According to PET-MAD-S 1.6 (machine-learned potential), LaAlF6 [Fm-3m] has a bulk modulus of 82 GPa.
According to PBEsol, InAl5P6 [C222] has a static dielectric constant of 11.0.
According to PET-OMat-S (machine-learned potential), CaYNi2 [P4/mmm] has a formation energy of -0.22 eV per atom.
According to SCAN, Ru2W3C2N3 [P-6m2] has a formation energy of 0.21 eV per atom.
According to HSE06, ZrTaW2Si2 [Fmm2] has a bulk modulus of 232 GPa.
According to r²SCAN, ordered CsMgP0.5As0.5 [P4mm] has a calculated smallest direct gap of 1.640 eV.
According to optB88-vdW, BaPb2F6 [Immm] has a volume of 18.6 Å³ per atom.
At the PBEsol level, Bi2PbSnO6 [R-3] shows a static dielectric constant of 47.2.